Calculated properties

Formula	Space group	Case	Functional	Remark	Result
B$_{4}$Be$_{4}$W$_{3}$	#139	-	r²SCAN	-	net moment 0.00 μB per atom
CoFe$_{2}$Sb$_{3}$	#194	-	r²SCAN	-	energy of formation 0.04 eV per atom
Mo2O5	I41/amd	-	r²SCAN	-	volume 12.8 Å³ per atom
BiIrO3	P21/m	-	r2SCAN+rVV10	-	energy of formation -0.94 eV per atom
Fe$_{2}$Mg$_{2}$O$_{9}$Tc$_{2}$	#165	-	r²SCAN	-	largest atomic moment 3.73 μB; magnetisation 0.00 T; lead of parallel spins over the best other order -322 meV per magnetic atom
Cu$_{2}$O$_{5}$Sn$_{2}$	#1	-	r2SCAN+rVV10	-	energy of formation -1.42 eV per atom
Co$_{2}$IrMn	#129	-	r²SCAN	-	energy of formation -0.13 eV per atom
LaO$_{6}$SnTa	#2	no spin	r2SCAN+rVV10	-	calculated least direct gap 2.21 eV
Ta2Bi2O	P21	-	r2SCAN+rVV10	the magnetic order is undecided	net moment 0.01 μB per atom
BCo$_{16}$Mn$_{8}$Si$_{7}$	#225	-	r²SCAN	-	largest atomic moment 3.09 μB; magnetisation 1.33 T; size of the spin polarisation at Fermi level 100 %; lead of parallel spins over the best other order 92 meV per magnetic atom
Co$_{3}$Fe	#123	-	r²SCAN	-	magnetisation μ0M in r2SCAN 2.24 T
AlBO$_{3}$	#15	-	HSE	-	calculated band gap 6.93 eV
V2RuAg	P4/mmm	-	r²SCAN	-	volume 14.3 Å³ per atom
GaMn$_{5}$Se$_{8}$	#216	-	r²SCAN	-	density 5.22 g/cm³; energy above competing phases 32 meV/atom; cohesive energy 3.59 eV/atom; states at Fermi level 0.32 per eV per atom
BaHfAg4	Pmma	-	r²SCAN	-	energy of formation -0.16 eV per atom
FeSi$_{2}$W	#129	-	r²SCAN	-	volume 13.0 Å³ per atom
BeFeSi	#62	(210) slab, no spin	r²SCAN	-	surface energy 2.36 J/m²
Ni$_{2}$O$_{6}$SiTi	#2	-	r2SCAN+U	-	calculated least direct gap 3.18 eV
Al$_{2}$N$_{5}$PZn$_{2}$	#1	-	r2SCAN+rVV10	-	net moment 0.00 μB per atom
Rb3Li(BF4)4	Pm	(110) surface	r²SCAN	-	surface energy 0.17 J/m²
B$_{3}$K$_{2}$Na$_{3}$	#123	no spin	r²SCAN	-	volume 32.9 Å³ per atom
Mg$_{2}$MoO$_{4}$	#227	-	r2SCAN+U	-	shear modulus 61 GPa; Young's modulus 163 GPa
GeIn	#115	-	r²SCAN	-	density 6.28 g/cm³; cohesive energy 3.12 eV/atom; states at Fermi level 0.26 per eV per atom
Ba$_{3}$N$_{4}$Zn$_{3}$	#189	-	r²SCAN	-	net moment 0.00 μB per atom
Li$_{6}$MnO$_{4}$	#137	-	HSE	-	calculated least direct gap 4.14 eV; density 2.66 g/cm³; energy above competing phases -2 meV/atom
B$_{11}$PSi$_{2}$	#8	-	r²SCAN	-	bulk modulus 184 GPa
CuBiSb2	C2/m	-	r2SCAN+rVV10	-	density 7.97 g/cm³; energy above competing phases 35 meV/atom; cohesive energy 3.04 eV/atom; states at Fermi level 0.28 per eV per atom
HfNi$_{2}$O$_{5}$	#58	-	r2SCAN+U	-	energy of formation -1.91 eV per atom
InLaNiO$_{6}$Ru	#13	-	r2SCAN+U	-	largest atomic moment 1.67 μB; magnetisation 0.00 T; lead of parallel spins over the best other order -27 meV per magnetic atom
Bi$_{3}$HfLa$_{3}$PbPt$_{4}$	#215	-	r²SCAN	-	shear modulus 38 GPa; Young's modulus 101 GPa
Ge$_{7}$Mn$_{3}$	#229	-	r²SCAN	-	volume 15.8 Å³ per atom
CoSi$_{2}$Y$_{4}$	#174	-	r²SCAN	the magnetic order is undecided	net moment 0.17 μB per atom